rev-vdW-DF2//r²SCAN+rVV10 predicts that the reaction O-H* + Cu(dmap)2 → O-Cu(dmap)* + Hdmap (Cu(dmap)2 = bis(1-dimethylamino-2-propoxo)copper) at a full inhibitor layer of (dimethylamino)trimethylsilane (bound by SiMe3(NMe2) + H* → SiC3H9* + C2H7N; 2.8 per nm²) on OH-terminated amorphous SiO2 (4.1 OH nm⁻²) (cell footprint 1.45 nm²) (remark: not checked against measurements; one patch of a glass that a learned potential made; the slab has a lower form) has a ΔE_TS (vs. separated reactants) of 1.35 eV, a reaction energy to the adsorbed products, relative to the separated reactants of 1.18 eV and a ΔE_rxn (separated reactants → separated products) of 1.35 eV.
transition-state theory on rev-vdW-DF2//r²SCAN+rVV10 predicts that the reaction SiH3(nBu) → SiH2(nBu)* + H* (with one of the surface's OH pulled off it and onto the Si in the product's settled form, so that the unit has no bond to the surface; SiH3(nBu) = butylsilane) on OH-terminated amorphous HfO2 (6.7 OH nm⁻²) (1.19 nm² surface unit cell, gas-phase pressure of 10 Pa) (remark: this method missed its lab check on sticking probabilities; one patch of a glass that a learned potential made; with estimated vibrations) has a log10 of the rate constant from the adsorbed state in s⁻¹ at 250 °C of 1.5.